r²SCAN gives interstitial B at the metastable form of the coincidence interface of C54 TiSi2(001) with N-terminated TiN(111) (area per solute 1.38 nm², commensurate at 7:19 surface cells, twist angle of 4.2°, in-plane strains of -3.1% and -3.6% in TiN, lattice axes labelled a < b < c) (remark: not checked against measurements; an idealized interface, with no sites tried inside the TiN; the clean interface may be only metastable; the fracture surfaces are metastable; may depend strongly on the coverage; the host has moments that may be an artifact; the conductor would break within itself first) an E_seg,FS (interstitial site in bulk TiSi2, solute on the TiSi2 fracture surface, negative if favourable) of -1.45 eV.